First-principles data

bare Co(0001), surface Co atom (bonded to H and 9 Co, and to N of the adsorbate; 0.2 Å above the adsorbate-free surface's top heavy atom) beside the adsorbed product of the step NMe2* → MeN=CH2* + H* (earlier: NMe2 is adsorbed alone), coverage 1.19 per nm²; PBEsol ΔSCF on r2SCAN+rVV10 geometries (remark: its lab check passed, but had no case like this; its calibration, in a metal, may not carry over; the product may have lower forms; about the mean of a spin-split line); Co 2p3/2 core-level binding energy (CLBE, Fermi-level reference, aligned to one measured peak) 778.27 eV